S at the Σ7 (111) twist grain boundary in fcc Cu, Cu-site substitution, solute areal density 2.58 nm⁻²
functional: r2SCAN + Landauer transport
remark: this method missed its lab check on pure metals' clean boundaries; the solute changed the boundary's structure; may not be converged
specific resistance added to the clean boundary's: 0.261 fΩ m²
specific resistance: 0.364 fΩ m²
mean electron reflection probability: 28.9 %
Landauer conductance per area: 0.7923 ×10¹⁵ S/m²

Cu at the (11-22)[1-100] symmetric tilt grain boundary in hcp Ru, substituting for Ru, 1.06 solute atoms per nm²
functional: LAK + Landauer transport
remark: the same calculation in r2SCAN missed its lab check on pure metals' clean boundaries; may not be converged
specific resistance added to the clean boundary's: 0.060 fΩ m²
specific resistance: 0.454 fΩ m²
mean electron reflection probability: 43.3 %
Landauer conductance per area: 0.9552 ×10¹⁵ S/m²

Mo substituting for Al at the Σ3 (112)[1-10] symmetric tilt grain boundary in CsCl-type RuAl, 4.59 solute atoms per nm²
functional: PBEsol + Landauer transport
remark: the same calculation in r2SCAN missed its lab check on pure metals' clean boundaries; may not be converged
specific resistance added to the clean boundary's: 0.585 fΩ m²
specific resistance: 1.21 fΩ m²
mean electron reflection probability: 62.3 %
Landauer conductance per area: 0.5160 ×10¹⁵ S/m²

Ag at the Σ3 (112)[1-10] symmetric tilt grain boundary (coherent twin) in bcc Mo, substituting for Mo, 1.37 solute atoms per nm²
functional: LAK + Landauer transport
remark: the same calculation in r2SCAN missed its lab check on pure metals' clean boundaries; may not be converged
specific resistance added to the clean boundary's: 0.094 fΩ m²
specific resistance: 0.771 fΩ m²
mean electron reflection probability: 47.0 %
Landauer conductance per area: 0.6104 ×10¹⁵ S/m²

F-doped Σ5 (210)[001] symmetric tilt grain boundary in fcc Rh, interstitial segregant, 3.1 atoms/nm² of boundary
functional: LAK + Landauer transport
remark: the same calculation in r2SCAN missed its lab check on pure metals' clean boundaries; the solute changed the boundary's structure
specific resistance added to the clean boundary's: 0.182 fΩ m²
specific resistance: 0.484 fΩ m²
mean electron reflection probability: 53.4 %
Landauer conductance per area: 1.103 ×10¹⁵ S/m²

Ti substituting for Al at the Σ5 (210)[001] symmetric tilt grain boundary in L12 Al3Sc, 2.68 solute atoms per nm²
functional: LDA + Landauer transport
remark: the same calculation in r2SCAN missed its lab check on pure metals' clean boundaries; what a magnetic solute adds depends strongly on the functional; the functionals differ on the solute's moment; may not be converged; its magnetic state is unsure
specific resistance added to the clean boundary's: 1.14 fΩ m²
specific resistance: 2.62 fΩ m²
mean electron reflection probability: 60.2 %
Landauer conductance per area: 0.2296 ×10¹⁵ S/m²

P at the Σ11 (113)[1-10] STGB in fcc Ir, Ir-site substitution, solute areal density 2.72 nm⁻²
functional: PBEsol + SOC + Landauer transport
remark: the same calculation in r2SCAN missed its lab check on pure metals' clean boundaries; the solute changed the boundary's structure; may not be converged
specific resistance added to the clean boundary's: 0.179 fΩ m²
specific resistance: 0.508 fΩ m²
mean electron reflection probability: 49.6 %
Landauer conductance per area: 0.9769 ×10¹⁵ S/m²

Sn_Ni at the Σ5(310)[001] STGB in NiAl (CsCl structure), 1.29 solute atoms/nm²
functional: PBEsol + Landauer transport
remark: the same calculation in r2SCAN missed its lab check on pure metals' clean boundaries; may not be converged
specific resistance added to the clean boundary's: 0.085 fΩ m²
specific resistance: 0.641 fΩ m²
mean electron reflection probability: 39.2 %
Landauer conductance per area: 0.6119 ×10¹⁵ S/m²